Calculated properties

1. orthorhombic Li5OBr3 (Immm, no. 71): GGA-PBEsol net magnetization 0.0 μB/atom